Simulation summary

HSE06 predicts that Ga1 H3 P2 [Cc, No. 9] has a calculated E_g^dir of 3.53 eV.

r²SCAN gives Tc2Al5 [C2/m] (remark: the magnetic order is undecided) a maximum magnetic moment on an individual atom of 0.43 μB, a saturation magnetic polarisation J_s of 0.11 T, an unsigned degree of spin polarisation at E_F of 75 % and a min(E_non-FM) − E_FM of 1 meV per magnetic atom.

r²SCAN gives La1 Mo1 O4 [P-1, No. 2] a magnetic moment per atom of 0.00 μ_B/atom.

r2SCAN+rVV10 predicts that As1 Ge3 K1 S5 [P1, No. 1] has a density of 3.36 g cm⁻³ and a cohesive energy E_c of 3.68 eV atom⁻¹.